{"compound": "CaNbO₃", "space_group": "No. 62", "method": "r2SCAN", "r2SCAN superconducting coherence length in the clean limit [nm]": 3171, "intrinsic London penetration depth calculated with r²SCAN [nm]": 56, "electron–phonon coupling constant times mean square phonon energy in r2SCAN [meV²]": 654, "logarithmic moment ω_log of the Eliashberg spectral function at the r2SCAN level [meV]": 34.1, "μ₀H_c(0 K) [mT]": 1}
{"compound": "Li4SrAl", "space_group": "P6/mmm", "method": "r2SCAN", "r2SCAN superconducting coherence length in the clean limit [nm]": 1098, "intrinsic London penetration depth calculated with r²SCAN [nm]": 57, "electron–phonon coupling constant times mean square phonon energy in r2SCAN [meV²]": 221, "logarithmic moment ω_log of the Eliashberg spectral function at the r2SCAN level [meV]": 17.4, "depairing current density J_d of the defect-free crystal [MA/cm²]": 2.83}